Computed values

According to PBE, Cr3SnN (R-3m) has a V/N of 12 Å3/atom.